Simulation summary

TlNbOBr$_4$ (space group #5) by r²SCAN+rVV10 → formation energy -1.42 eV per atom